First-principles data

Q: What does DFT-r2SCAN give for Gd$_{4}$RuCd (space group F-43m, no. 216)?
A: The fractional change in magnetic moment per fractional change in volume is 0.15 and the bulk modulus under hydrostatic loading is 57.6 GPa.

Q: What does DFT-r2SCAN give for Ca$_{2}$CuGe (space group P2$_{1}$/m, no. 11)?
A: The fractional change in magnetic moment per fractional change in volume is 9.59 and the bulk modulus under hydrostatic loading is 40.8 GPa.

Task: estimate the DFT-r2SCAN result for La$_{2}$FeGe$_{4}$ (space group Amm2, no. 38).
Answer: fractional change in magnetic moment per fractional change in volume 0.63 and bulk modulus under hydrostatic loading 74.2 GPa

Q: What does DFT-r2SCAN give for Mn$_{2}$Fe$_{3}$Zn (space group P4/mmm, no. 123)?
A: The fractional change in magnetic moment per fractional change in volume is 0.66 and the bulk modulus under hydrostatic loading is 119 GPa.